DFT results

r2SCAN+rVV10 run on In3MoS2 [P-6m2] finished: density = 6.30 g/cm³, energy above competing phases = 45 meV/atom, cohesive energy = 3.80 eV/atom, states at Fermi level = 0.31 per eV per atom
DFT (r2SCAN) run on Mg4SiN4 [Cmcm] finished: density = 2.97 g/cm³, energy above competing phases = 157 meV/atom, cohesive energy = 4.37 eV/atom
r2SCAN+rVV10 run on Hg2SiTe4 [I-4] finished: density = 6.95 g/cm³, energy above competing phases = -20 meV/atom, cohesive energy = 2.48 eV/atom
r2SCAN+rVV10 run on Pb7Sb2F20 [C2/m] finished: density = 7.37 g/cm³, energy above competing phases = 27 meV/atom, cohesive energy = 4.11 eV/atom